DFT results

DD-RSH-CAM run on sphalerite (zinc sulfide), Pt interstitial finished: distance from the Pt atom to its nearest neighbour, S (charge +2) = 2.42 Å, distance from the Pt atom to its nearest neighbour, S (charge 0) = 2.26 Å